Computed values

SiO2-covered Si(111), Si atom (bonded to 4 Si at 2.34 to 2.35 Å; 2.6 Å from the defect's centre; 1.3 Å into the Si from the interface) at interstitial H (charge -1; 3.0 Å into the Si from the interface) in a stack by HSE (remark: one small model of the interface) -> IAO-derived net atomic charge q(Si) in the ground state -0.10 e